Simulation summary

At the AM05 level, Fe3C in R-3c (spins up-up-down) shows a net magnetic moment μ of 0.33 μB per atom. As measured, Fe3C (cementite, Pnma) has a saturation moment per atom of 1.2 μB (291 K, average per Fe atom at 18 C).
At the r²SCAN+SOC level, Rh4CoSi2 in R-3m, No. 166 (all spins aligned parallel) shows a net magnetic moment μ of 0.42 μB per atom.
At the rMS-RPBEl level, FeGaO4 in P2_1/c, No. 14 (keeping the RuGaO4 lattice) shows a net magnetic moment μ of 0.50 μB per atom.
At the GGA-PBEsol level, FePtF6 in P-31c, No. 163 (AFM, alternating (0001) planes) shows a net magnetic moment μ of 0.00 μB per atom.
At the r²SCAN level, Mn2PtPdNi2 in P4/mmm (at 4 GPa) shows a net magnetic moment μ of 1.66 μB per atom.
According to r²SCAN, Fe3Au2 in P4/mmm, No. 123 (keeping the Fe3Ni2 lattice) has a net magnetic moment μ of 1.67 μB per atom.
At the HSE level, Ti8Co3Cu5 in P4mm, No. 99 shows a net magnetic moment μ of 0.29 μB per atom.
At the GGA-PBEsol level, Na3CrF6 in P-31c shows a net magnetic moment μ of 0.30 μB per atom.
At the GGA-PBEsol level, Sc4Co2PdZn in R-3m, No. 166 (AFM, alternating (0001) planes) shows a net magnetic moment μ of 0.00 μB per atom.
At the r²SCAN level, CuZnS2O8 in C2/m, No. 12 shows a net magnetic moment μ of 0.08 μB per atom.
According to r²SCAN, IrPtCo6Si4 in Pm, No. 6 has a net magnetic moment μ of 0.39 μB per atom.
According to r²SCAN, UAu2 in Cmmm, No. 65 (ε_biax = +3% in the (001) plane) has a net magnetic moment μ of 0.00 μB per atom.
At the WC level, FeCo2Pd in P4/mmm, No. 123 (keeping the FeCo2Ni lattice) shows a net magnetic moment μ of 1.46 μB per atom.
According to HSE, TiVMn2S8 in P1, No. 1 has a net magnetic moment μ of 0.58 μB per atom.
According to r²SCAN-L, Gd2B3C2 in Cmmm, No. 65 (uniaxially strained by +1.5% along [001]) has a net magnetic moment μ of 2.04 μB per atom.
At the LDA level, MnIrZn4 in C2/m, No. 12 shows a net magnetic moment μ of 0.00 μB per atom.